DFT results

Crystal	Space group	Theory	Remark	Energy of formation [eV per atom]	lab value
Au1 Cu1 Y2	Fm-3m	SCAN	-	-0.74	-
Cu1 Sc1 Y1	I4mm	OFR2	-	-0.12	-
F1 Sc1 Se1	P4/nmm	r²SCAN	-	-2.86	-
Fr6Te2SeS	P3	r²SCAN	-	-1.14	-
Au1 Cu1 Mg1 Y1	F-43m	LDA	-	-0.50	-
Bi1 In1 Nb6	Pm-3	HSE06	-	-0.08	-
Ga2 In2 S2 Se1 Te1	Cm	r2SCAN+D3(BJ)	-	-0.64	-
Gd2 In1 O1 Sc1	P4/mmm	PBEsol	not the ground state; doubtful	-1.51	-
Cs2 P2 Pt1	Cmcm	r²SCAN	-	-0.69	-
ZnGaAlSe3Te	P1	r²SCAN	-	-0.78	-
Ag1 Sn1	P21/m	LDA	-	0.03	-
Cs1 Rb1 Te1	P4/nmm	LDA	doubtful: it includes the strain energy of another functional's geometry	-1.02	-
Ge1 N2 Zn1	R-3m	LDA	doubtful: it includes the strain energy of another functional's geometry	-0.10	-
Au1 Cl2 Cs3	I4/mmm	PET-MAD-S 1.6+D3(BJ) (machine-learned potential)	-	-1.62	-
ScCdAlO4	R3m	r²SCAN	-	-2.84	-
Be2 S1 Te3 Zn2	Pmm2	r²SCAN	-	-0.59	-
Ca2 N2 Rh1	I4/mmm	LDA	-	-0.83	-
Mg5Pd	P-62m	revTPSS	-	-0.20	-
TaMo2Si2C5	P3m1	vdW-DF-cx	-	0.16	-
Cr1 Mn1 Nb2	Fm-3m	LDA	-	-0.05	-
As1 Ba1 H1 Zn1	P4/nmm	PBEsol	-	-0.66	-
C4 K1 N4 Na3	Fmm2	PET-OMAD-S (machine-learned potential)	-	-0.16	-
rhombohedral LaAlO3	R-3c	PBEsol	-	-3.40	formation enthalpy = -1801.6 kJ/mol (perovskite, 298 K)
Ta1 V3	Fm-3m	r2SCAN+SOC	-	0.04	-